Simulation summary

vdW-DF-C09 predicts that Ga$_{2}$Y$_{2}$BN$_{5}$ (Imm2, orthorhombic) (remark: doubtful: it includes the strain energy of another functional's geometry) has an energy of formation of -0.88 eV/atom.
PBEsol gives Au2SbSn (Pm) an energy of formation of -0.12 eV/atom.